Calculated properties

1. Mg7Hg4Zn4SnS16 in I-4: r2SCANh magnetic moment per atom 0.00 Bohr magnetons per atom
2. ordered W0.5Mo0.5C in Pmm2: r2SCAN magnetic moment per atom 0.00 Bohr magnetons per atom
3. Zn4Ti5SiO16 in Cm: r2SCANh magnetic moment per atom 0.00 Bohr magnetons per atom
4. ThRh2In2 in Cmc21: r2SCAN magnetic moment per atom 0.00 Bohr magnetons per atom
5. Cs2CuNbSe4 in Fddd: r2SCAN+rVV10 magnetic moment per atom 0.00 Bohr magnetons per atom
6. Hf14ZrReO32 in P1: r2SCAN magnetic moment per atom 0.06 Bohr magnetons per atom
7. BaPd4B in Pnma: r2SCAN magnetic moment per atom 0.00 Bohr magnetons per atom
8. ordered Zr0.5Ti0.5Si in Pmn21: PBEsol magnetic moment per atom 0.00 Bohr magnetons per atom
9. Ba15HfZr4Ti12O48 in P1: r2SCAN magnetic moment per atom 0.00 Bohr magnetons per atom
10. BiPd2SbS2 in P21: r2SCAN+rVV10 magnetic moment per atom 0.00 Bohr magnetons per atom
11. FeAl15Sn8O32 in P1: r2SCAN (remark: the magnetic order is undecided) magnetic moment per atom 0.09 Bohr magnetons per atom
12. Ti3TcZn2 in P4/mmm: r2SCAN (remark: the magnetic order is undecided) magnetic moment per atom 0.00 Bohr magnetons per atom
13. HfMnSb2 in P-3m1: PBEsol magnetic moment per atom 0.81 Bohr magnetons per atom
14. Sc5Ge4 in Pnma: r2SCAN magnetic moment per atom 0.00 Bohr magnetons per atom
15. Ca2ZnAsN in P21/m: r2SCAN+rVV10 magnetic moment per atom 0.00 Bohr magnetons per atom
16. Tl2ZrBr6 in R-3: r2SCAN+rVV10 magnetic moment per atom 0.00 Bohr magnetons per atom
17. Ag2Te2S in C2/m: r2SCAN+rVV10 magnetic moment per atom 0.00 Bohr magnetons per atom
18. CaAgGa in P-6m2: r2SCAN magnetic moment per atom 0.00 Bohr magnetons per atom
19. Y3InN2 in P63/mmc: LDA magnetic moment per atom 0.00 Bohr magnetons per atom
20. B1 NaH: r2SCAN magnetic moment per atom 0.00 Bohr magnetons per atom
21. CaCu5In in R-3m: r2SCAN magnetic moment per atom 0.00 Bohr magnetons per atom
22. Zr4Ta2C5 in C2/m: PBEsol magnetic moment per atom 0.00 Bohr magnetons per atom
23. Cs3Bi7Se12 in Cm: r2SCAN magnetic moment per atom 0.00 Bohr magnetons per atom
24. LaSb3Te6 in P21/m: r2SCAN+rVV10 magnetic moment per atom 0.00 Bohr magnetons per atom